DFT results

Q: What does r2SCAN+rVV10 give for the reaction SiH2Cl* → SiH2* + Cl* (decomposition of an adsorbed fragment; the group's Cl moves to a surface Ge atom that is three or more bonds from its site, and its Si atom bonds to a surface Ge atom that is two bonds from its site) at the two atoms of one dimer (Ge-SiH2Cl and Ge-Cl) on otherwise clean Ge(001)-2×1 at ε∥ = −3.0% (2.41 nm² cell) (remark: a state with two lone dangling bonds may have a lower, spin-polarized form; other bonds change too; the reference surface relaxed to a lower form)?
A: The interatomic distance of the newly created Cl-Ge bond in the reaction product is 2.20 Å and the interatomic distance of the newly created Si-Ge bond in the reaction product is 2.43 Å.